Simulation summary

We ran r2SCAN meta-GGA on a neutral Se vacancy in Ho3GaSe2 (Immm) (Se-rich) and found that its defect formation enthalpy ΔH_f is 4.95 eV.
We ran r2SCAN meta-GGA on a neutral missing In atom in BaPtIn2 (Cmcm, No. 63) (at the In-rich extreme) and found that its defect formation enthalpy ΔH_f is 1.34 eV.
We ran r2SCAN meta-GGA on a neutral missing O atom in double perovskite Sr2GdRuO6 (at the O-rich extreme) and found that its defect formation enthalpy ΔH_f is 4.15 eV.
When a neutral La vacancy in LaBiSe (P4/nmm) (La-rich) is calculated with r2SCAN meta-GGA, the defect formation enthalpy ΔH_f is 5.98 eV.
We ran r2SCAN meta-GGA on a neutral missing O atom in SrNb4O6 (P4/mmm, No. 123) (at the O-rich extreme) and found that its defect formation enthalpy ΔH_f is 5.38 eV.
When a neutral missing Bi atom in perovskite bismuth indate (Pna2_1, No. 33) (at the Bi-rich extreme) is calculated with r2SCAN meta-GGA, the defect formation enthalpy ΔH_f is 5.48 eV.
When a neutral missing Ag atom in Ag6GeO4(SeO4) (I4_1/amd, No. 141) (at the Ag-rich extreme) is calculated with r2SCAN meta-GGA, the defect formation enthalpy ΔH_f is 0.81 eV.
We ran r2SCAN meta-GGA on a neutral missing Cu atom in kesterite copper zinc silicon sulfide (I-4, No. 82) (at the Cu-rich extreme) and found that its defect formation enthalpy ΔH_f is 0.64 eV.